HSE06 ΔSCF on r2SCAN+rVV10 geometries run on clean (0001)-oriented α-Al2O3 surface, surface Al atom (bonded to 3 O, and to Cl of the adsorbate; 0.4 Å above the adsorbate-free surface's top heavy atom) beside intact adsorbed AlMe2Cl, coverage 0.73 × 10¹⁴ cm⁻² (remark: its lab check passed, but had no case like this) finished: core-level Al 2p3/2 binding-energy shift (relative to the substrate's own line) = 0.44 eV